DFT results

DFT-PBEsol run on tetragonal calcium tungstate finished: highest zone-centre mode frequency (LO/TO splitting included) = 906 cm⁻¹
revPBE+D3 run on monoclinic Ga2S3 (Cc) finished: highest zone-centre mode frequency (LO/TO splitting included) = 423 cm⁻¹ [measured: Ga2S3 (γ, F-43m): zone-centre LO phonon 10.8 THz, or 360 cm⁻¹ (298 K, infrared reflectivity)]
PBE+U run on rhombohedral chromium tribromide finished: highest zone-centre mode frequency (LO/TO splitting included) = 295 cm⁻¹
RPBE run on TbPO₄ (terbium phosphate) (I4₁/amd, tetragonal) finished: highest zone-centre mode frequency (LO/TO splitting included) = 1113 cm⁻¹
PBEsol+U, on the crystal relaxed again in that, with a U of 3.9 eV on Mn and 6.2 eV on W run on hübnerite (manganese tungstate) finished: highest zone-centre mode frequency (LO/TO splitting included) = 869 cm⁻¹
DFT-HSE06 run on wurtzite cadmium selenide finished: highest zone-centre mode frequency (LO/TO splitting included) = 204 cm⁻¹ [measured: zone-centre LO phonon 210 cm⁻¹ (bulk, Raman)]
DFT (LDA) run on YAG (YAG) (Ia3̄d, cubic) finished: highest zone-centre mode frequency (LO/TO splitting included) = 868 cm⁻¹
PBE0 run on ZrSnS3 (Pnma) finished: highest zone-centre mode frequency (LO/TO splitting included) = 344 cm⁻¹